Computed values

Crystal, Space group, Case, Method, Remark, Result
β-Ga₂O₃, -, "Fe_Ga-Ca_Ga complex, -1 charge state, spin-5/2, at Ga sites with 6 and 6 O neighbors at average distances of 2.00 and 2.00 Å respectively, near-C1 symmetry", r²SCAN on HSE06 geometries, -, integrated spin density summed over all Ca sites 0.00 electrons; integrated spin density summed over all Fe sites 4.17 electrons; integrated spin density summed over all Ga sites 0.05 electrons; integrated spin density summed over all O sites 0.78 electrons
monoclinic ZrO₂, -, "Si_Zr-Ca_Zr complex, charge state -1, total spin 1/2, approximate point group C1", hybrid DFT (HSE06), this charge is never the stable one, integrated spin density summed over all Ca sites 0.01 electrons; integrated spin density summed over all O sites 1.02 electrons; integrated spin density summed over all Si sites 0.00 electrons; integrated spin density summed over all Zr sites -0.02 electrons
α-GaN, -, "Fe_Ga-Ca_Ga complex, charge state 0, S = 2, approximately Cs symmetry", hybrid DFT (HSE06), -, integrated spin density summed over all Ca sites -0.01 electrons; integrated spin density summed over all Fe sites 3.69 electrons; integrated spin density summed over all Ga sites 0.12 electrons; integrated spin density summed over all N sites 0.19 electrons
cubic Y₂O₃, Ia-3, "V_O-Ca_Y complex, S = 1/2 center of charge 0 and roughly C1 symmetry, on the Y site coordinated by 6 O at 2.28 Å on average", r²SCAN on HSE06 geometries, -, integrated spin density summed over all Ca sites 0.14 electrons; integrated spin density summed over all O sites 0.26 electrons; integrated spin density summed over all Y sites 0.60 electrons